Simulation summary

fluorinated bixbyite Y2O3(111) with a bridging fluorine density of 3.1 × 10¹⁴ cm⁻², surface Y atom (bonded to 5 O; 1.1 Å below the surface's top heavy atom; one of 3 alike) | r2SCAN+rVV10 | minimum Y–O bond length 2.18 Å | largest bonded Y–O distance 2.43 Å